Computed values

Formula; Functional; Remark; Result
(SnO2)0.736(MgO)0.228(Ga2O3)0.036 glass; r²SCAN+rVV10; a learned potential made the glass; "harmonic heat capacity (500 K) 0.497 J/(g K); harmonic heat capacity (600 K) 0.514 J/(g K)"
amorphous Hf90Al10 oxide; r²SCAN+rVV10; a learned potential made the glass; "harmonic heat capacity (100 K) 0.118 J/(g K); harmonic heat capacity (150 K) 0.176 J/(g K); harmonic heat capacity (200 K) 0.222 J/(g K); harmonic heat capacity (250 K) 0.257 J/(g K); harmonic heat capacity (300 K) 0.283 J/(g K); harmonic heat capacity (400 K) 0.316 J/(g K)"
a-HfO2-La2O3-SiO2 (molar ratio 45.5:19.8:34.7); r²SCAN+rVV10; a learned potential made the glass; "harmonic heat capacity (500 K) 0.408 J/(g K); harmonic heat capacity (600 K) 0.424 J/(g K)"
amorphous Ta61Al19Nb12Si8 oxide; r²SCAN+rVV10; a learned potential made the glass; "harmonic heat capacity (100 K) 0.145 J/(g K); harmonic heat capacity (150 K) 0.216 J/(g K); harmonic heat capacity (200 K) 0.273 J/(g K); harmonic heat capacity (250 K) 0.317 J/(g K); harmonic heat capacity (300 K) 0.351 J/(g K); harmonic heat capacity (400 K) 0.397 J/(g K)"
(ZnO)0.69(WO3)0.19(GeO2)0.12 glass; r²SCAN+rVV10; a learned potential made the glass; "harmonic heat capacity (500 K) 0.493 J/(g K); harmonic heat capacity (600 K) 0.509 J/(g K)"
Ge20Sb7Te23S50 glass (at.%); r²SCAN+rVV10; a learned potential made the glass; "harmonic heat capacity (100 K) 0.218 J/(g K); harmonic heat capacity (150 K) 0.271 J/(g K); harmonic heat capacity (200 K) 0.302 J/(g K); harmonic heat capacity (250 K) 0.321 J/(g K); harmonic heat capacity (300 K) 0.332 J/(g K); harmonic heat capacity (400 K) 0.345 J/(g K)"
W46Ta29Co10N15 glass (at.%); r²SCAN; a learned potential made the glass; "harmonic heat capacity (100 K) 0.106 J/(g K); harmonic heat capacity (150 K) 0.130 J/(g K); harmonic heat capacity (200 K) 0.142 J/(g K); harmonic heat capacity (250 K) 0.150 J/(g K); harmonic heat capacity (300 K) 0.156 J/(g K); harmonic heat capacity (400 K) 0.162 J/(g K)"
(Ta2O5)0.37(HfO2)0.342(ZrO2)0.288 glass; r²SCAN+rVV10; a learned potential made the glass; "harmonic heat capacity (100 K) 0.131 J/(g K); harmonic heat capacity (150 K) 0.194 J/(g K); harmonic heat capacity (200 K) 0.243 J/(g K); harmonic heat capacity (250 K) 0.280 J/(g K); harmonic heat capacity (300 K) 0.307 J/(g K); harmonic heat capacity (400 K) 0.343 J/(g K)"
(Al2O3)0.449(TiO2)0.551 glass; r²SCAN+rVV10; a learned potential made the glass; "harmonic heat capacity (100 K) 0.220 J/(g K); harmonic heat capacity (150 K) 0.386 J/(g K); harmonic heat capacity (200 K) 0.529 J/(g K); harmonic heat capacity (250 K) 0.643 J/(g K); harmonic heat capacity (300 K) 0.731 J/(g K); harmonic heat capacity (400 K) 0.850 J/(g K)"
(La2O3)0.399(HfO2)0.601 glass; r²SCAN+rVV10; a learned potential made the glass; "harmonic heat capacity (100 K) 0.144 J/(g K); harmonic heat capacity (150 K) 0.205 J/(g K); harmonic heat capacity (200 K) 0.249 J/(g K); harmonic heat capacity (250 K) 0.279 J/(g K); harmonic heat capacity (300 K) 0.300 J/(g K); harmonic heat capacity (400 K) 0.326 J/(g K)"
(SiO2)0.5(TiO2)0.25(ZrO2)0.25 glass; r²SCAN+rVV10; a learned potential made the glass; "harmonic heat capacity (100 K) 0.229 J/(g K); harmonic heat capacity (150 K) 0.358 J/(g K); harmonic heat capacity (200 K) 0.463 J/(g K); harmonic heat capacity (250 K) 0.546 J/(g K); harmonic heat capacity (300 K) 0.613 J/(g K); harmonic heat capacity (400 K) 0.709 J/(g K)"
(Al2O3)0.79(P2O5)0.21 glass; r²SCAN+rVV10; a learned potential made the glass; "harmonic heat capacity (100 K) 0.241 J/(g K); harmonic heat capacity (150 K) 0.404 J/(g K); harmonic heat capacity (200 K) 0.548 J/(g K); harmonic heat capacity (250 K) 0.667 J/(g K); harmonic heat capacity (300 K) 0.764 J/(g K); harmonic heat capacity (400 K) 0.903 J/(g K)"
(TiO2)0.462(Nb2O5)0.2(Ta2O5)0.185(Bi2O3)0.154 glass; r²SCAN+rVV10; a learned potential made the glass; "harmonic heat capacity (500 K) 0.441 J/(g K); harmonic heat capacity (600 K) 0.456 J/(g K)"
B68C32 glass (at.%, density 1.972 g/cm³); r²SCAN+rVV10; a learned potential made the glass; "harmonic heat capacity (500 K) 1.61 J/(g K); harmonic heat capacity (600 K) 1.76 J/(g K)"
Fe40Ni40B20 glass (at.%); r²SCAN; a learned potential made the glass; "harmonic heat capacity (500 K) 0.491 J/(g K); harmonic heat capacity (600 K) 0.499 J/(g K)"
(In2O3)0.349(Ga2O3)0.238(ZrO2)0.413 glass; r²SCAN+rVV10; a learned potential made the glass; "harmonic heat capacity (100 K) 0.179 J/(g K); harmonic heat capacity (150 K) 0.266 J/(g K); harmonic heat capacity (200 K) 0.333 J/(g K); harmonic heat capacity (250 K) 0.382 J/(g K); harmonic heat capacity (300 K) 0.417 J/(g K); harmonic heat capacity (400 K) 0.462 J/(g K)"
(La2O3)0.439(SiO2)0.561 glass; r²SCAN+rVV10; a learned potential made the glass; "harmonic heat capacity (500 K) 0.477 J/(g K); harmonic heat capacity (600 K) 0.495 J/(g K)"
Zr67W33 glass (at.%); r²SCAN; "a learned potential made the glass; some cells are partly ordered"; "harmonic heat capacity (100 K) 0.150 J/(g K); harmonic heat capacity (150 K) 0.177 J/(g K); harmonic heat capacity (200 K) 0.188 J/(g K); harmonic heat capacity (250 K) 0.194 J/(g K); harmonic heat capacity (300 K) 0.197 J/(g K); harmonic heat capacity (400 K) 0.200 J/(g K)"
Ge40Te60 glass (at.%); r²SCAN+rVV10; a learned potential made the glass; "harmonic heat capacity (500 K) 0.234 J/(g K); harmonic heat capacity (600 K) 0.234 J/(g K)"
amorphous In73Si14W13 oxide; r²SCAN+rVV10; a learned potential made the glass; "harmonic heat capacity (100 K) 0.167 J/(g K); harmonic heat capacity (150 K) 0.240 J/(g K); harmonic heat capacity (200 K) 0.296 J/(g K); harmonic heat capacity (250 K) 0.338 J/(g K); harmonic heat capacity (300 K) 0.370 J/(g K); harmonic heat capacity (400 K) 0.411 J/(g K)"
amorphous Ni61Au22B17; r²SCAN; "a learned potential made the glass; the alloy has partly unmixed"; "harmonic heat capacity (100 K) 0.167 J/(g K); harmonic heat capacity (150 K) 0.216 J/(g K); harmonic heat capacity (200 K) 0.244 J/(g K); harmonic heat capacity (250 K) 0.262 J/(g K); harmonic heat capacity (300 K) 0.273 J/(g K); harmonic heat capacity (400 K) 0.287 J/(g K)"
(SnO2)0.742(In2O3)0.258 glass; r²SCAN+rVV10; a learned potential made the glass; "harmonic heat capacity (100 K) 0.158 J/(g K); harmonic heat capacity (150 K) 0.233 J/(g K); harmonic heat capacity (200 K) 0.292 J/(g K); harmonic heat capacity (250 K) 0.335 J/(g K); harmonic heat capacity (300 K) 0.367 J/(g K); harmonic heat capacity (400 K) 0.407 J/(g K)"
Ni57.5Nb42.5 glass (at.%); r²SCAN; a learned potential made the glass; "harmonic heat capacity (100 K) 0.206 J/(g K); harmonic heat capacity (150 K) 0.266 J/(g K); harmonic heat capacity (200 K) 0.295 J/(g K); harmonic heat capacity (250 K) 0.310 J/(g K); harmonic heat capacity (300 K) 0.319 J/(g K); harmonic heat capacity (400 K) 0.328 J/(g K)"
amorphous Zn36Mg27Sn22In15 oxide; r²SCAN+rVV10; a learned potential made the glass; "harmonic heat capacity (100 K) 0.198 J/(g K); harmonic heat capacity (150 K) 0.298 J/(g K); harmonic heat capacity (200 K) 0.375 J/(g K); harmonic heat capacity (250 K) 0.432 J/(g K); harmonic heat capacity (300 K) 0.472 J/(g K); harmonic heat capacity (400 K) 0.522 J/(g K)"